Computed values

Crystal; Functional; Remark; Migration barrier of the Ta interstitial or interstitialcy (along [1-100]) [eV]; Migration barrier of the Ta interstitial or interstitialcy (along [11-2-2]) [eV]
Ta diffusion along the (11-23)[1-100] symmetric tilt grain boundary in hcp Ru; DFT-r2SCAN; "this method missed its lab check; may depend on the cell's width"; 1.57; 1.61